Simulation summary

Formula, Space group, Functional, Electron effective mass m* [m0]
PrH2I, R-3m, r²SCAN+rVV10, 0.91
C13H11ClN2O2, P-1, r²SCAN+rVV10, 12.00
C5H6ClN3O2, P-1, r²SCAN+rVV10, 4.90
C18H36N8O8S2, P-1, r²SCAN+rVV10, 4.50